Q: What does r²SCAN give for the (010) face of double perovskite IrLa₂LiO₆ (top layer O, then O)?
A: The perpendicular relaxation of the outermost oxygen atoms away from the slab's central plane is -0.17 Å.

Q: What does r²SCAN give for the (101) face of ErPS (Pnma, orthorhombic) (top layer Er, then Er and S)?
A: The perpendicular relaxation of the outermost erbium atoms away from the slab's central plane is -0.35 Å.

Task: estimate the r²SCAN result for the (101̄0) face of Al₂Ni₃Mn (P3̄m1, trigonal) (top layer NiAl, then MnNi).
Answer: perpendicular relaxation of the outermost nickel atoms away from the slab's central plane -0.15 Å and perpendicular relaxation of the outermost aluminum atoms away from the slab's central plane -0.06 Å

Q: What does r²SCAN give for the (100) surface of Ni2TiSn (Fm-3m) (ending in half a plane of Ni over TiSn)?
A: The perpendicular relaxation of the outermost nickel atoms away from the slab's central plane is -0.31 Å.

Q: What does r²SCAN+U+rVV10 give for the (100) face of MnOHCl (Pnma, orthorhombic) (top layer OHCl, then Mn)?
A: The perpendicular relaxation of the outermost oxygen atoms away from the slab's central plane is -0.06 Å, the perpendicular relaxation of the outermost chlorine atoms away from the slab's central plane is 0.12 Å and the perpendicular relaxation of the outermost hydrogen atoms away from the slab's central plane is 0.31 Å.

Task: estimate the r²SCAN+U result for the (100) face of CoNaCs₂F₆ (C2/m, monoclinic) (top layer Cs, then F).
Answer: perpendicular relaxation of the outermost cesium atoms away from the slab's central plane -0.23 Å

Q: What does r²SCAN+rVV10 give for the (010) face of barium hexathiohypodiphosphate (P2₁/c, monoclinic) (top layer a half-occupied layer of S, then a half-occupied layer of S and P)?
A: The perpendicular relaxation of the outermost sulfur atoms away from the slab's central plane is -0.36 Å.

Q: What does r²SCAN give for the (001) face of zirconium ruthenium phosphide (Pnma, orthorhombic) (top layer Ru, then P)?
A: The perpendicular relaxation of the outermost ruthenium atoms away from the slab's central plane is -0.32 Å.

Q: What does r²SCAN+rVV10 give for the (110) face of ordered SnTe₀.₂Se₀.₈ (I4, tetragonal) (top layer a half-occupied layer of SnTe, then SnSe)?
A: The perpendicular relaxation of the outermost tin atoms away from the slab's central plane is -0.18 Å and the perpendicular relaxation of the outermost tellurium atoms away from the slab's central plane is 0.05 Å.

Q: What does r²SCAN give for the (010) face of α-silver(II) fluoride (top layer F, then Ag)?
A: The perpendicular relaxation of the outermost fluorine atoms away from the slab's central plane is -0.06 Å.

Q: What does r²SCAN give for the (110) surface of antiperovskite Sc3AlC (Pm-3m) (ending in half a plane of Sc over ScAlC)?
A: The perpendicular relaxation of the outermost scandium atoms away from the slab's central plane is -0.39 Å.

Task: estimate the r²SCAN result for the (012) surface of monoclinic LaTaO4 (P21/c) (ending in O over 2 O).
Answer: perpendicular relaxation of the outermost oxygen atoms away from the slab's central plane -0.23 Å

Q: What does r²SCAN give for the (210) face of FeSi-type GaPt (top layer GaPt, then GaPt and GaPt)?
A: The perpendicular relaxation of the outermost platinum atoms away from the slab's central plane is -0.18 Å and the perpendicular relaxation of the outermost gallium atoms away from the slab's central plane is 0.03 Å.

Task: estimate the r²SCAN result for the (001) face of NbCaO₃ (Pnma, orthorhombic) (top layer 2 O, then O).
Answer: perpendicular relaxation of the outermost oxygen atoms away from the slab's central plane -0.22 Å

Task: estimate the r²SCAN result for the (111) face of alpha-divanadium carbide (top layer V, then V and V).
Answer: perpendicular relaxation of the outermost vanadium atoms away from the slab's central plane -0.19 Å

Q: What does r²SCAN give for the (110) face of barium indium tantalate (Fm3̄m, cubic) (top layer 2 O, then Ba₂InTaO₂)?
A: The perpendicular relaxation of the outermost oxygen atoms away from the slab's central plane is -0.14 Å.

Task: estimate the r²SCAN+U result for the (101̄0) face of 4H-strontium manganite (top layer a half-occupied layer of Sr₂O₂, then 2 O).
Answer: perpendicular relaxation of the outermost oxygen atoms away from the slab's central plane -0.21 Å and perpendicular relaxation of the outermost strontium atoms away from the slab's central plane -0.30 Å

Q: What does r²SCAN+rVV10 give for the (001) surface of Ba5SiO4Br6 (C2/c) (ending in half a plane of Br over Ba)?
A: The perpendicular relaxation of the outermost bromine atoms away from the slab's central plane is 0.04 Å.

Task: estimate the r²SCAN+U result for the (011̄2) face of CoZnF₆ (R3̄, rhombohedral) (top layer F, then 2 F).
Answer: perpendicular relaxation of the outermost fluorine atoms away from the slab's central plane 0.07 Å

Q: What does r²SCAN give for the (110) surface of Sr6Mg23 (Fm-3m) (ending in 2 Sr over half a plane of Mg and 2 Mg)?
A: The perpendicular relaxation of the outermost strontium atoms away from the slab's central plane is -0.04 Å.

Q: What does r²SCAN give for the (110) face of inverse Heusler GaRhMn₂ (top layer GaRhMn2, then GaRhMn2)?
A: The perpendicular relaxation of the outermost rhodium atoms away from the slab's central plane is -0.17 Å and the perpendicular relaxation of the outermost gallium atoms away from the slab's central plane is 0.14 Å.

Task: estimate the r²SCAN result for the (100) face of orthorhombic lanthanum dititanate (Cmc2₁, orthorhombic) (top layer La₂Ti₂O₇, then La₂Ti₂O₇).
Answer: perpendicular relaxation of the outermost lanthanum atoms away from the slab's central plane -0.13 Å and perpendicular relaxation of the outermost titanium atoms away from the slab's central plane -0.17 Å

Q: What does r²SCAN give for the (01-11) surface of silver subfluoride (Ag2F) (P-3m1) (ending in Ag2F over Ag2F)?
A: The perpendicular relaxation of the outermost silver atoms away from the slab's central plane is -0.02 Å and the perpendicular relaxation of the outermost fluorine atoms away from the slab's central plane is 0.12 Å.

Q: What does r²SCAN give for the (101̄0) face of Ir₂BaO₆ (P3̄1m, trigonal) (top layer a half-occupied layer of Ir, then a half-occupied layer of O, a half-occupied layer of O, a half-occupied layer of Ir and BaO₂)?
A: The perpendicular relaxation of the outermost iridium atoms away from the slab's central plane is -0.76 Å.